Simulation summary

With PBE, we obtain for In$_{2}$Sc$_{2}$YN$_{5}$ (space group #166) an average electron effective mass of 0.59 m0. With PET-MAD-S 1.6 (machine-learned potential), we obtain for PZT 50/50 (space group #99) (-2% strain applied along the [110] axis) a strain energy per atom of 2.829 meV per atom and a uniaxial tensile stress (negative in compression) of -3.254 GPa. Calculations on Ge$_{3}$Si (space group #160) (biaxially strained by -2.25% in the (0001) plane, cell otherwise fixed) with LDA yield a calculated minimum direct band gap of 0.844 eV. With LDA, we obtain for a sheet of MoS2 (-2% uniaxial strain along a shortest lattice vector) an ionization potential of 6.22 eV. Calculations on Zr$_{2}$HfSiO$_{8}$ (space group #115) with PBEsol (remark: doubtful) yield a hole effective mass (harmonic mean over directions) of 1.343 m0. Calculations on InGaSe2 (space group P-6m2) with PBE+D3(BJ) yield a volume of 26.7 Å3/atom. Calculations on In2GaAlO6 (space group Cm) with WC (remark: doubtful: it includes the strain energy of another functional's geometry) yield a formation enthalpy of -1.93 eV atom⁻¹. Calculations on magnesium tantalate (space group #136) (P = 8 GPa) with revPBE yield a hole effective mass (harmonic mean over directions) of 1.853 m0.